LC-ωPBE-D3(BJ)/SMD//B3LYP-D4 predicts that the aqueous cleavage of the Si-O bond of Si(OH)2F-OH by water (3 further explicit waters, in pure water, an alternative to the lowest path found, associative path) (remark: this method missed its lab check; a structure keeps a stray imaginary mode) has a Gibbs energy barrier at 25 °C (largest rise from the reactants or any minimum reached first) of 56.7 kJ/mol.
RPBE + harmonic transition-state theory on rescaled rev-vdW-DF2 geometries and vibrations gives inward migration of nitrogen at the stepped (211) surface of rhodium (1.4 N atoms/nm², from its most stable site on the surface to that up to 2.15 Å deep) (remark: the same calculation in rev-vdW-DF2 missed its lab check) a log10 of the rate constant in s⁻¹ (200 °C) of -3.6, a log10 of the rate constant in s⁻¹ (300 °C) of -0.7 and a log10 of the rate constant in s⁻¹ (400 °C) of 1.3.
RPBE//r2SCAN+rVV10 gives the etch step (*CH2)SiF(CH3)2 + HF(g) + NH3(g) → *CH3 + NH3(g) + SiF2(CH3)2(g) (HF breaking the last Si-C back bond, with NH3 as the proton's relay) on α-cristobalite SiO2(101) with 4.9 single silanols per nm² (1.63 nm² cell) (remark: not checked against measurements) a reaction energy (from the separated reactants to the separated products) of -1.56 eV, a reaction energy (from the separated reactants to the adsorbed products, before desorption) of -1.80 eV and a desorption energy of both gaseous products of 0.24 eV.
RPBE predicts that Ta at the Rh(111)/3C-SiC(111) coincidence interface with Si-terminated SiC (one solute atom per 0.75 nm², matched at 4:3 surface cells, rotated by 30°, SiC strained by 0.7% and 0.7%) (remark: the same calculation in r2SCAN missed its lab check; an idealized interface, with no sites tried inside the SiC; the conductor would break within itself first; includes a transfer of charge that parted faces wouldn't have) has a Rice-Wang change in the work of separation per solute atom (negative if embrittling) (solute on the SiC fracture surface) of 3.50 eV.
DD-PBE0 on HSE06 geometries gives C on N's site next to Ti on Al's site in wurtzite AlN in P63mc (charge -1, spin 1/2, about Cs symmetry) a net spin on all the Al atoms of 0.07 electrons, a net spin on all the C atoms of -0.02 electrons, a net spin on all the N atoms of 0.10 electrons and a net spin on all the Ti atoms of 0.85 electrons.
r2SCAN+rVV10 predicts that a shorted capacitor of wurtzite Zn0.67Mg0.33O (0001) between Si-ended CoSi2(111) electrodes (8 cation planes thick, ordered alloy with zigzag chains of the rarer cation, fluorite-type CoSi2 strained to fit the film, single domain, planes counted from the interface that the polarization points away from) (remark: not checked against measurements; an electrode reconstructed; an interface reacted) has a mean cation Bader charge in cation plane 7 of 1.40 e and a mean cation Bader charge in cation plane 8 of 1.25 e.
rev-vdW-DF2 predicts that atomic H adsorbed on Si-terminated PtSi(011) (axes b < a < c) precovered with 17.7 Pt per nm² (1.58 nm² cell) has a shortest bond from adsorbate H to surface Pt of 1.74 Å.
HISS gives oxygen vacancy in amorphous Al–Sn–Zn–O (Al:Sn:Zn = 1:2:4) (remark: a learned potential made the glass; not checked against measurements) a standard deviation over sites of the lowest single-hop barrier (charge +2, the vacancy moves) of 0.43 eV.
ωB97M-V/SMD//B3LYP-D4 predicts that the aqueous cleavage of the Si-O bond of SiF-O at a bridgehead of the cage Si(OSiH2O)3SiH (a cluster model of SiO2) by HF2⁻ (3 further explicit waters, etchant at 1 mol/L, associative path) (remark: this method missed its lab check) has a Gibbs energy of the reactant complex relative to the separated reactants (25 °C) of 25.8 kJ/mol, a Gibbs energy of the first transition state relative to the separated reactants (Si-F forms, 25 °C) of 42.2 kJ/mol, a Gibbs energy of the intermediate relative to the separated reactants (adduct, 25 °C) of 13.8 kJ/mol, a Gibbs energy of the second transition state relative to the separated reactants (Si-O breaks and H transfer, 25 °C) of 35.2 kJ/mol and a Gibbs energy of the product complex relative to the separated reactants (25 °C) of -21.1 kJ/mol.
ωB97M-V//ωB97X-D3(BJ) gives the gas-phase protolysis WCl4F2 + HF → WCl3F3 + HCl (remark: this method missed its lab check on activation energies) an activation enthalpy at 298 K (from separated reactants, singlet path) of 58.4 kJ/mol.
optB88-vdW//rev-vdW-DF2 predicts that the reaction Ir(MeCp)(cod)* → Ir(cod)* + (MeCp)* on Ir(211) precovered with 7.7 O per nm² (1.82 nm² cell, cod: 1,5-cyclooctadiene) (remark: the same calculation in rev-vdW-DF2 missed its lab check on clean surfaces' barriers; an adsorbed state may be short-lived) has an activation barrier from the adsorbed reactant of 0.49 eV.
harmonic transition-state theory on r2SCAN+rVV10//rev-vdW-DF2 gives the reaction SiH2Cl2* → SiHCl2* + H* on Si-terminated IrSi(011) (axes b < a < c) precovered with 2.5 CH2CHCH2 per nm² (1.57 nm² cell) (remark: the same calculation in rev-vdW-DF2 missed its lab check on clean surfaces' barriers) a log10 of the forward rate constant in s⁻¹ (200 °C) of 4.7, a log10 of the forward rate constant in s⁻¹ (300 °C) of 5.9, a log10 of the forward rate constant in s⁻¹ (400 °C) of 6.8, a log10 of the backward rate constant in s⁻¹ (300 °C, per site at unit coverages) of -8.3 and a log10 of the reaction probability per collision from the gas (300 °C, if the layer doesn't block it) of -6.7.
RPBE ΔSCF on r2SCAN+rVV10 geometries predicts that a Cl atom (bonded to 3 Ag of the surface) of the adsorbed product of the step TiCl4 → TiCl3* + Cl* on bare Ag(111) (coverage 0.87 per nm²) (remark: its lab check passed, but had no case like this; the product may have lower forms) has a core-level Cl 2p3/2 binding energy (from the Fermi level, calibrated to one measured line) of 197.69 eV.
r2SCAN+rVV10 gives the reaction Al* + 3 F* + iPrOH(g) → Al vacancy + AlF2(OiPr)(g) + HF(g) at a top Al atom (originally bonded to 6 F) on alpha-AlF₃ (011̄2), 6-fold coordinated site (1.92 nm² cell) (remark: this method missed its lab check on which materials etch) an overall reaction energy per atom removed of 6.23 eV.
optB88-vdW//rev-vdW-DF2 predicts that SiH₃CH₃* → SiH₂CH₃* + H* on the Si-terminated CoSi₂(111) surface with 1.8 PF₃/nm² preadsorbed (1.12 nm² cell) (remark: the same calculation in rev-vdW-DF2 missed its lab check on clean surfaces' barriers; any barrier to entering the layer is left out) has an energy of the transition state relative to the gas-phase reactant of 0.15 eV.
HSE06 ΔSCF on r2SCAN+rVV10 geometries gives a C atom (in C8H20N2OTa; bonded to 3 H and C; one of 5 alike) of the adsorbed product of the step O-Ta(NtBu)(NEt2)2* + H2O → O-Ta(NtBu)(NEt2)(OH)* + HNEt2 (earlier: Ta(NtBu)(NEt2)3 binds at O-H and loses NEt2 as HNEt2) on amorphous InGaZnO₄ with a surface OH density of 6.9 nm⁻² (coverage 0.86 per nm²) (remark: its lab check passed, but had no case like this; one small patch, and a learned potential made the glass; the surface is metastable, as it has a lower form; the product may have lower forms) a core-level C 1s binding energy (from the vacuum level of the adsorbate-free surface, calibrated to one measured line) of 289.08 eV.